CH2 adsorbed on Mo(110) precovered with 1.1 PhMe per nm², 1.75 nm² cell by r²SCAN+rVV10//rev-vdW-DF2 (remark: the same calculation in rev-vdW-DF2 missed its lab check on clean surfaces; the clean surface's cell may differ in width) => change in adsorption energy from the clean surface (positive if weaker) 0.00 eV